DFT results

indium(II) telluride (InTe) [R-3m], ultrathin sheet, 1 layer thick by HSEsol → m_e* 0.14 m_0